| Formula | Symmetry | Case | Theory | Remark | Result |
|---|---|---|---|---|---|
| Al₂O₃(11̄02) (α phase) with a hydroxylated surface of 4.1 terminal and 4.1 bridging OH per square nanometre | - | etch step *Al + *OH + HF(g) + NH3(g) → *Al-F + H2O(g) + NH3(g) (HF turning OH into H2O, with NH3 as the proton's relay), 1.22 nm² supercell | r²SCAN+rVV10 | the saddle covers only a later part of the step | Δμ_z per cell (TS − initial surface, z pointing out of the surface) 0.11 e Å |
| 3C-silicon carbide | F4̄3m | vacancy-assisted diffusion of substitutional Sb on Si sites, path: the lowest for long-range travel, charge 0 | r2SCAN | a rival form or path lies close; not checked against measurements | migration energy E_m at ΔV/V_0 = -1.5% (hydrostatic) 4.817 eV; migration energy E_m at ΔV/V_0 = +1.5% (hydrostatic) 4.333 eV; activation energy for migration in the most favorable orientation, (001) biaxial strain of +2% 3.977 eV; migration energy at -1% strain under uniaxial stress along [110], most favorable orientation 4.655 eV; migration energy at +1% strain under uniaxial stress along [110], most favorable orientation 4.510 eV |
| Be/Sn co-doped rocksalt GaN with 4.17% Be and 4.17% Sn on the cation sites | - | 0 GPa, Ga₄₄Be₂Sn₂N₄₈ quasirandom supercell, single configuration | r²SCAN+rVV10 | not checked against measurements | unit-cell dimension a 4.227 Å |
| clean Si₀.₂₅Ge₀.₇₅(001) with the 2×1 reconstruction | - | gain peak (mostly the antisymmetric C-H stretch of CH3 bonded to Si) in the infrared difference spectrum (after less before, reacting groups only, field normal to the surface, 20 cm-1 line width) of the step SiH3CH3(g) → SiH2CH3* + H* (at the two atoms of one dimer (bare Si and bare Si)), 2.5 nm² supercell | r²SCAN+rVV10 | not checked against measurements; the product may have lower forms | ΔI_IR gained per cell (equal-height single line) 3.1 km/mol |
| clean Al(111) | - | ordered monolayer of the thiol C11H24OS (R-SH → RS* + ½ H2, R = 11-hydroxyundecyl), surface density 3.63 molecules per nm², 1 in each cell | optB88-vdW on rev-vdW-DF2 geometries | not checked against measurements; noisy by about 0.05 eV | Φ_bare 4.23 eV |
| bare monoclinic-phase HfO₂ (001) substrate | - | surface O atom (bonded to 2 Hf, and to N of the adsorbate; 0.3 Å below the adsorbate-free surface's top heavy atom) beside intact adsorbed N2O, surface coverage 0.95 nm⁻² | r²SCAN+rVV10 | the surface is metastable, as it has a lower form | d_min(O–Hf) 2.24 Å; longest O–Hf bond length 2.29 Å; interatomic distance of the O-N bond (substrate to adsorbate) 1.39 Å |
| In-Ga-O in the amorphous phase (In:Ga at. ratio 3:1) | - | O atom (bonded to 3 In and 1 Ga; 3.32 Å from the defect) at interstitial H (charge +1; as a hydroxyl; nearest metals In at 2.7 Å, In at 2.7 Å, In at 2.8 Å, Ga at 3.1 Å and In at 3.5 Å) | LAK on r²SCAN geometries | such values missed their lab check; a learned potential made the glass | oxygen-17 quadrupolar coupling C_Q 2.62 MHz |
| cobalt interstitial in amorphous ZrSiO₄ | - | charge state q = 0, arithmetic mean over cells | r2SCAN | a learned potential made the glass; charge or spin leaves the guest in some cells | Bader charge of Co in the initial state of the migration 0.54 e; total magnetisation at the starting point of the migration path 1 μB; d_NN(Co) in the initial state of migration 1.89 Å; lattice strain energy of the amorphous network before the migration jump 1.05 eV |
| TaSi₂ (tantalum disilicide) | P6₂22 | Rh diffusion via vacancies, substitutional on the Si site, paired with a Si vacancy, chemical potentials limited by the elemental phases or spontaneous vacancy formation, competing compounds neglected | optB86b-vdW on r²SCAN geometries | the same calculation in r2SCAN missed its lab check; diffusion in real samples may be far faster | diffusion activation energy at the equilibrium vacancy concentration under Ta-rich conditions 1.90 eV; diffusion activation energy at the equilibrium vacancy concentration under Si-rich conditions 2.58 eV |
| In-Ga-O in the amorphous phase (In:Ga at. ratio 2:1) | - | O atom (bonded to 2 In and 2 Ga at 1.88 to 2.27 Å), quenched sample no. 5, free of defects | r2SCAN | such values missed their lab check; a learned potential made the glass | oxygen-17 quadrupolar coupling C_Q 1.57 MHz; η_Q 0.39 |
| α-cristobalite SiO₂(101) with 4.9 Q³ silanols/nm² | - | C atom (in C9H22O4V; bonded to H, O and 2 C; one of 3 alike) of the adsorbed product of the step O-H* + VO(OiPr)3 → O-V(OH)(OiPr)3*, surface coverage 0.61 nm⁻² | r²SCAN ΔSCF on r²SCAN+rVV10 geometries | its lab check passed, but had no case like this; the product may have lower forms | E_B(C 1s) (adsorbate-free surface E_vac = 0, calibrated to one experimental line) 291.97 eV |
| non-polar orthorhombic (Pbcn) HfO2 with Al on 3.12% of the cation sites, Y on 3.12% of the cation sites and compensating vacancies on 1.56% of the O sites | - | stress-free, one quasi-random Hf30AlYO63 cell | HSE06 on r²SCAN+rVV10 geometries | not checked against measurements | ΔE relative to the polar Pca2_1 phase 5.3 meV per formula unit |
| Co2 cluster adsorbed on the clean (001) surface of monoclinic WO₃ | - | lowest-energy structure found, unreacted with the surface | HSE06+D3(BJ)//r²SCAN+rVV10 | the same calculation in r2SCAN+rVV10 missed its lab check; an atom lies within the surface | per-atom atomization energy of the supported cluster, to free atoms and the bare surface 2.73 eV |
| LaCl3(10-10) | - | reaction La(NMe2)* + 2 Cl* → La vacancy + LaCl2(NMe2)(g) at a top La atom (originally bonded to 8 Cl), 1.96 nm² cell | ωB97M-V//r²SCAN+rVV10 | not checked against measurements | desorption energy (E_des) of the etch product 5.25 eV |
| In-Zn-O in the amorphous phase (In:Zn at. ratio 1:3) | - | O atom (bonded to 1 In and 3 Zn; 3.02 Å from the defect) at an O vacancy (charge 0; the missing O was bonded to 1 In and 3 Zn; nearest metals Zn at 1.6 Å, Zn at 1.8 Å, Zn at 1.8 Å, In at 2.6 Å and Zn at 3.1 Å) | HSE06 on r²SCAN geometries | such values missed their lab check; a learned potential made the glass | oxygen-17 quadrupolar coupling C_Q 2.71 MHz |
| gaseous Si(nPr)Cl2 | - | name: dichloro(propyl)silicon | G0W0@ωB97X-D3(BJ)//ωB97X-D3(BJ) | not checked against measurements | vertical ionization energy from occupied level 7 (counted from the HOMO, degenerate levels as one) 12.6 eV; vertical ionization energy from occupied level 8 (counted from the HOMO, degenerate levels as one) 12.7 eV; vertical ionization energy from occupied level 9 (counted from the HOMO, degenerate levels as one) 13.1 eV; vertical ionization energy from occupied level 10 (counted from the HOMO, degenerate levels as one) 13.7 eV; vertical ionization energy from occupied level 11 (counted from the HOMO, degenerate levels as one) 14.2 eV; vertical ionization energy from occupied level 12 (counted from the HOMO, degenerate levels as one) 14.4 eV |
| wurtzite aluminum nitride | - | Asᵢ, uncharged defect with 1 unpaired spin, mean over directions | r²SCAN + T-matrix and Boltzmann transport | this method missed its lab check; leaves out scattering by the defect's spin or reorientation | lattice thermal conductivity at room temperature for a defect concentration of 1 × 10¹⁷ cm⁻³ 342 W m-1 K-1; phonon thermal conductivity at room temperature and a defect density of 1 × 10¹⁸ cm⁻³ 321 W m-1 K-1; phonon thermal conductivity at room temperature and a defect density of 1 × 10¹⁹ cm⁻³ 238 W m-1 K-1; lattice thermal conductivity at room temperature for a defect concentration of 1 × 10²⁰ cm⁻³ 101 W m-1 K-1 |
| LiF(100) | - | ligand transfer F* + NbCl5 → Cl* + NbFCl4, which hands Cl to a top Li atom (originally bonded to 5 F), 1.18 nm² cell | transition-state theory on ωB97M-V//r²SCAN+rVV10 | r2SCAN+rVV10 missed its lab check on barriers; a higher saddle may lie on the way; a lower path may exist; the products lie above the transition state | log10 of the gas-surface reaction rate per open site in s⁻¹ at 1 Torr and 250 °C, gas phase as the initial state 4.2; log10 of the gas-surface reaction rate per open site in s⁻¹ at 1 Torr and 350 °C, gas phase as the initial state 3.6; log10 of the first-order rate constant in s⁻¹ for reaction of the adsorbed reactant at 150 °C 3.2; log10 of the first-order rate constant in s⁻¹ for reaction of the adsorbed reactant at 250 °C 5.0; log10 of the first-order rate constant in s⁻¹ for reaction of the adsorbed reactant at 350 °C 6.2 |
| Al2O3 on Si(001) | - | Al atom (bonded to 4 O at 1.72 to 1.95 Å; 3.6 Å from the defect's centre; 3.0 Å into the amorphous Al2O3 from the interface) at a Si dangling bond (backed by two Si and one O) (charge +1; 0.1 Å into the Si from the interface) in a stack | HSE06 ΔSCF | atoms' shifts narrowly missed their lab check; one small model of the interface; the frozen core made Al's shifts 12% off in test molecules | ΔE_B(Al 2p) relative to the same atom in the defect-free system 1.65 eV |
| reaction SiH3CH3* → CH3* + SiH3* on Si-terminated IrSi(011) (axes b < a < c) precovered with 2.5 CH2CHCH2 per nm² | - | 1.57 nm² surface supercell | harmonic transition-state theory on rev-vdW-DF2 | this method missed its lab check on clean surfaces' barriers; the layer rearranges into a higher form than its reference, and a lower one may exist | lg(k_rev/s⁻¹) at 300 °C, site-normalised, unit coverages -15.5 |
| w-AlN with 25% of the cation sites occupied by Mg and 25% by Hf (dopants in fully substituted c-axis columns) | - | σ = 0, Al₂₄Mg₁₂Hf₁₂N₄₈ supercell, monodomain | LDA | the same calculation in r2SCAN+rVV10 missed its lab check | d33 piezoelectric coefficient 34.8 pm/V; d31 piezoelectric coefficient -12.2 pm/V; d15 piezoelectric coefficient -2.0 pm/V; d33,f of a substrate-clamped film along the c axis 17.75 pm/V |
| ordered Ga₀.₅Al₀.₅Sb | P4̄m2 | Pt_{Ga}, ordered phase of the alloy | r²SCAN+rVV10 | the spin is unsure | number of unpaired electrons in the -2 charge state 1; on-site magnetic moment of Pt in the -2 charge state, integrated over the PAW sphere 0.26 μB |
| TiSi2 | Fddd | dissolved Ir, rich limits set by the pure elements or spontaneous vacancies, ignoring other compounds | RPBE on r²SCAN geometries | not checked against measurements | equilibrium activation energy for diffusion by the interstitial mechanism, relative to its most stable site (Ti-rich limit) 2.68 eV; equilibrium activation energy for diffusion by the interstitial mechanism, relative to its most stable site (Si-rich limit) 3.62 eV |
| trigonal yttrium oxyfluoride | - | vanadium on the Y site | DD-RSH-CAM | the carriers may be the host's own; a charge may not be stable; this method missed its lab check | lowest value of q among the stable charge states -4 e |
| Sn_In near the a-HfO₂/a-In₃GaZn₂O₈ interface | - | a-In₃GaZn₂O₈ side, 4.0 Å from interface 2, site with 5 O nearest neighbors | HSE06 | one site in one model | total spin magnetization in charge state +1 0.00 μB; shortest bond distance from the Sn atom, to a neighbouring O, charge state +1 1.975 Å; IAO partial charge on Sn (charge state +1) 1.71 e |
| polar Pca2₁ phase of Hf₀.₅Zr₀.₅O₂ with 6.25 cat.% Sr and compensating vacancies on 3.12% of O sites | - | (111) film, in-plane biaxial strain -2%, a single quasi-random Hf₁₅Zr₁₅Sr₂O₆₂ configuration, best (lowest) unconstrained path found for reversing P in 32 f.u. | PBEsol | not checked against measurements; the path passes a structure below both polar states | transition-state energy for polarization switching, relative to the initial polar state 21.1 meV per formula unit |
| H₃PO₄-assisted hydrolysis of the Si–N bond of Si(NH₂)₂-NH in the Si(NH₂)₂NH(SiH₂NH)₃ ring (a silicon nitride cluster model) in aqueous solution | - | plus 3 explicit H2O, etchant conc. 1 M, proceeding associatively | PBE0-D3(BJ)/SMD//B3LYP-D4 | this method missed its lab check | relative Gibbs energy of the pre-reactive complex (25 °C, separated reactants as zero) -19.1 kJ/mol; activation free energy from the separated reactants to the first transition state (Si–O bond formation) at 25 °C 16.2 kJ/mol; ΔG(INT1, adduct) at 25 °C relative to separated reactants -37.3 kJ/mol; free energy of the second transition state (2 hydrogen transfers) with respect to the isolated reactants at 25 °C -27.8 kJ/mol; ΔG(separated reactants → adduct Int2) at 25 °C -58.5 kJ/mol; Gibbs energy of the third activated complex (Si-O bond forming) minus the summed Gibbs energies of the individual reactants at 25 °C -6.0 kJ/mol |
| stibnite antimony trisulfide | Pnma | Hf_{Sb}, substitutional on Wyckoff letter c (multiplicity 4), sulfur coordination number 5, mean neighbour distance 2.70 Å | DD-RSH-CAM | - | nearest-neighbour Hf–S distance, charge state +1 2.49 Å; Hf off-site displacement, q = +1 0.13 Å; nearest-neighbour Hf–S distance, charge state -1 2.59 Å; Hf off-site displacement, q = -1 0.32 Å |
| isolated Nb adatom at a close-packed step edge of W(110) | - | - | RPBE | the same calculation in r2SCAN+rVV10 missed its lab check on metal adatoms | adsorption energy of the adatom attached to the step from the lower terrace, free-atom reference (negative = bound) -6.695 eV |
| aqueous cleavage of the Ge-Si bond of GeH2-Si on an edge of a ten-atom cage cut from silicon and capped with H, as on a (100) face, with Si elsewhere (a cluster model of SiGe) by F⁻ | - | microsolvated by 3 additional H2O, c(etchant) = 1 mol/L, direct path without an adduct | r²SCAN-D4/SMD//B3LYP-D4 | this method missed its lab check; ωB97M-V's barriers for Ge and SiGe are far above those from measured etch rates | Gibbs free energy barrier at 25 °C (largest rise from the reactants or any preceding minimum) 155.5 kJ/mol; log10 of the Eyring rate constant per bond (s⁻¹) at 25 °C and 1 M etchant -14.4 |
| anatase TiO₂ (I41/amd) doped with Cl on 3.12% of the O sites (1.8×10²¹ cm⁻³) | - | periodic array of neutral dopants, undoped r2SCAN lattice, site symmetry m, no SOC | r2SCAN | not checked against measurements | number of conduction electrons per impurity atom 1 |
| zinc-blende boron nitride | - | (C_{B} + Mg_{B}) complex, q = +1, S = 1/2, approximate Cs symmetry | PBEsol on HSE06 geometries | - | integrated spin density summed over all B sites 0.04 electrons; integrated spin density summed over all C sites 0.00 electrons; integrated spin density summed over all Mg sites 0.02 electrons; integrated spin density summed over all N sites 0.94 electrons |